formula & symmetry & system & functional & remark & result & experiment \\
\hline
FeNa$_{2}$O$_{2}$ & P$\bar{3}$m1 & - & GGA-PBEsol & not the ground state & lowest ω$_{opt}$(Γ) (< 0 if imaginary) 118.0 1/cm & - \\
ZnS & P3m1 & +1.6% biaxial strain in the (0001) plane & GGA-PBEsol & - & lowest ω$_{opt}$(Γ) (< 0 if imaginary) 33.42 1/cm; mean electronic dielectric constant ε$_{∞}$ 6.071; polarization-averaged long-wavelength refractive index 2.464; extraordinary minus ordinary refractive index -0.014 & unstrained ZnS (phase not stated): electronic permittivity = 5.13 (square of refractive index); unstrained ZnS (wurtzite, P63mc): size of the birefringence = 0.004 (single crystal, at 1400 nm); unstrained ZnS (zincblende, F-43m): refractive index = 2.25 (at 10600 nm) \\
ordered WSi$_{0.5}$Ge$_{0.5}$ & P2/m & - & HSE06 & - & lowest ω$_{opt}$(Γ) (< 0 if imaginary) -123.3 1/cm & - \\
STeW & R3m & +2% (0001) biaxial strain & BEEF-vdW & - & lowest ω$_{opt}$(Γ) (< 0 if imaginary) 12.62 1/cm & - \\
Hg$_{7}$Se$_{3}$Te$_{4}$ & R3m & - & Stillinger-Weber (force field) & - & lowest ω$_{opt}$(Γ) (< 0 if imaginary) 16.69 1/cm & - \\
BiCsF$_{6}$Zn & P312 & -1.5% (10$\bar{1}$0) biaxial strain & r²SCAN & - & lowest ω$_{opt}$(Γ) (< 0 if imaginary) -59.82 1/cm; mean electronic dielectric constant ε$_{∞}$ 2.226; polarization-averaged long-wavelength refractive index 1.492 & - \\
Rb2TeS2 & Cmc21 & - & HISS & - & lowest ω$_{opt}$(Γ) (< 0 if imaginary) 41.20 1/cm & - \\
CoPS & Pmn2$_{1}$ & under uniaxial strain of +2% in the [100] direction, other dimensions fixed & GGA-PBEsol & - & lowest ω$_{opt}$(Γ) (< 0 if imaginary) 194.8 1/cm & - \\
ordered InP$_{0.2}$As$_{0.8}$ & I$\bar{4}$m2 & +2.4% equibiaxial strain in (001), other strain components zero & r²SCAN & - & lowest ω$_{opt}$(Γ) (< 0 if imaginary) 46.12 1/cm & - \\
F$_{6}$FePt & R$\bar{3}$ & - & r²SCAN & - & lowest ω$_{opt}$(Γ) (< 0 if imaginary) -385.9 1/cm & - \\
CdMg$_{3}$Se$_{6}$Zn$_{2}$ & P3m1 & - & r²SCAN & - & lowest ω$_{opt}$(Γ) (< 0 if imaginary) 27.47 1/cm; directionally averaged lattice thermal conductivity κ$_{L}$ at room temperature 7.042 W m⁻¹ K⁻¹; κ$_{L}$ (⊥ c, 300 K) 8.645 W m⁻¹ K⁻¹; average lattice thermal conductivity of the isotopically pure crystal at room temperature 7.400 W m⁻¹ K⁻¹ & - \\
BaO$_{6}$SSe & R3 & - & HSE06+D3 & - & lowest ω$_{opt}$(Γ) (< 0 if imaginary) 37.27 1/cm & - \\
Cu$_{7}$Pd & Fm$\bar{3}$m & - & EAM (force field) & - & lowest ω$_{opt}$(Γ) (< 0 if imaginary) 76.99 1/cm & - \\
AgCd$_{2}$Sc & Fm$\bar{3}$m & - & r²SCAN & - & lowest ω$_{opt}$(Γ) (< 0 if imaginary) 105.8 1/cm & - \\
AlBa$_{2}$Ge & R3m & - & GGA-PBEsol & - & lowest ω$_{opt}$(Γ) (< 0 if imaginary) 61.76 1/cm; phonon-limited in-plane resistivity ρ$_{ab}$ at room temperature 51.65 μΩ cm; phonon resistivity ρ$_{ph}$ parallel to c at room temperature 125.3 μΩ cm; e-ph coupling constant 0.515; 300 K electron mean free path 4.285 nm & - \\
FeGe$_{3}$La & I4mm & - & HSE06 & - & lowest ω$_{opt}$(Γ) (< 0 if imaginary) 101.6 1/cm & - \\